{"compound": "Ti2Mn2AlGa3", "space_group": "I4mm", "method": "DFT-PBEsol", "ΔH_f [eV atom⁻¹]": -0.32}
{"compound": "LaAuO3", "space_group": "P21/m", "method": "DFT-r2SCAN", "ΔH_f [eV atom⁻¹]": -2.07}
{"compound": "MgAu4Sn", "space_group": "F-43m", "method": "DFT-r2SCAN", "ΔH_f [eV atom⁻¹]": -0.11}
{"compound": "Co4As3PSeS3", "space_group": "R3", "method": "PET-OMat-S (machine-learned potential)", "ΔH_f [eV atom⁻¹]": -0.45}
{"compound": "Sr2AuO2Br", "space_group": "R-3m", "method": "r²SCAN+D4", "remark": "doubtful: it includes the strain energy of another functional's geometry", "ΔH_f [eV atom⁻¹]": -2.28}
{"compound": "NiPtF6", "space_group": "R-3", "method": "LAK", "remark": "doubtful: it includes the strain energy of another functional's geometry", "ΔH_f [eV atom⁻¹]": -2.04}
{"compound": "Mo2RhNi", "space_group": "Pmmm", "method": "r²SCAN+rVV10", "ΔH_f [eV atom⁻¹]": -0.06}
{"compound": "SrCa3Ag6In2", "space_group": "Pm", "method": "DFT-PBEsol", "ΔH_f [eV atom⁻¹]": -0.33}
{"compound": "GaSeF", "space_group": "P21/m", "method": "rVV10", "ΔH_f [eV atom⁻¹]": -1.37}
{"compound": "BeCd2ZnTe4", "space_group": "R3m", "method": "DFT-PBEsol", "ΔH_f [eV atom⁻¹]": -0.32}
{"compound": "Nb3Te2", "space_group": "I4/mmm", "method": "rVV10", "ΔH_f [eV atom⁻¹]": -0.29}
{"compound": "K3ScNb2O8", "space_group": "P-3m1", "method": "AM05", "remark": "doubtful: it includes the strain energy of another functional's geometry", "ΔH_f [eV atom⁻¹]": -2.66}
{"compound": "CaCo2Si2N", "space_group": "I4/mmm", "method": "DFT-PBEsol", "ΔH_f [eV atom⁻¹]": -0.81}
{"compound": "YNiSi", "space_group": "P4/nmm", "method": "revTPSS", "remark": "doubtful: it includes the strain energy of another functional's geometry", "ΔH_f [eV atom⁻¹]": -0.85}
{"compound": "Sr4PbSe5", "space_group": "I4/m", "method": "SevenNet-l3i5 (machine-learned potential)", "ΔH_f [eV atom⁻¹]": -1.77}
{"compound": "Al4N3As", "space_group": "Pmm2", "method": "vdW-DF3-opt2", "remark": "doubtful: it includes the strain energy of another functional's geometry", "ΔH_f [eV atom⁻¹]": -1.09}